dissociation of adsorbed CH2C(CH)CH2 into CH2C(C)CH2* and H* on Al-terminated Ni2Al3(10-11) | rev-vdW-DF2 (remark: not checked against measurements) | energy of reaction with all species adsorbed separately 0.19 eV
H-covered Si0.5Ge0.5(100) surface (2×1, 1 H on each dimer atom), etch step (*Ge)SiH3 + *Ge-H → *Ge + *Ge + SiH4(g) (SiH4 leaving, with a neighbour's H; once the site has reacted with 2 H2), scission of the 2.39 Å bond at the Si with starting bonds Si-H 1.48, 1.48, 1.49 Å and Si-Ge 2.39 Å, in-plane cell area 1.22 nm² | RPBE//r2SCAN+rVV10 (remark: not checked against measurements; may include the relief of strain in an etched pit; one random arrangement of the alloy) | energy change to the adsorbed products prior to desorption 0.24 eV
elementary step *CH2CN → *CHCN + *H on the Ni/Si-terminated (010) facet of NiSi in the cell setting with b < a < c | RPBE//rev-vdW-DF2 (remark: not checked against measurements) | energy of reaction with all species adsorbed separately 0.34 eV
F/Si(100)-(2×1) with F-Si-Si-F dimers, etch step (*Si)SnF3 → *SiF + SnF2(g) (SnF2 leaving; once the site has reacted with 2 F2; Sn in place of the reacting Si atom), 1.18 nm² surface cell | HSE06-D3(BJ)//r2SCAN+rVV10 (remark: r2SCAN+rVV10 missed its lab check on desorption; may include the relief of strain in an etched pit) | ΔE_rxn (to separated products) 0.15 eV | E_des of the gaseous product 0.96 eV
α-cristobalite SiO2(101) with 4.9 single silanols per nm², reaction O-AlMeCl* + H → O-AlMe* + HCl (ligand's removal by a hydrogen atom; following O-H* + AlMe2Cl → O-AlMeCl* + CH4; the grafted Al is bonded to one O and one OH of the surface), 1.63 nm² cell | RPBE//r2SCAN+rVV10 (remark: not checked against measurements) | ΔE_rxn (separated reactants → separated products) 0.53 eV | net energy change for adsorption plus surface reaction, starting from separated reactants and excluding product desorption 0.53 eV | energy required to desorb the gaseous product -0.01 eV
bond-breaking step that turns adsorbed CH2CHCH2 into adsorbed CH2CHCH plus hydrogen adatom on N/Ti-terminated TiN(100) | optB88-vdW//rev-vdW-DF2 (remark: not checked against measurements) | energy of reaction with all species adsorbed separately 1.61 eV
elementary step CH4* → CH3* + H* on CoAl(110) (Al/Co termination, AlCl precoverage 4.4 nm⁻²), surface cell area 0.91 nm² | r2SCAN+rVV10//rev-vdW-DF2 (remark: not checked against measurements; the program warned about an electronic state; the slab's lower magnetic state isn't used) | energy of reaction with all species adsorbed separately -0.51 eV
otherwise clean AlN(10-10), reaction H2O(g) + C2H5* → OH* + C2H6(g) (exchange with a surface group; the molecule's H atom bonds to the surface group's C atom, and the rest of the molecule stays on the surface) at a surface Al atom, a neighbouring N bears H, 1.23 nm² cell | r2SCAN+rVV10 (remark: not checked against measurements) | ΔE_rxn from the separated reactants to the separated products -1.30 eV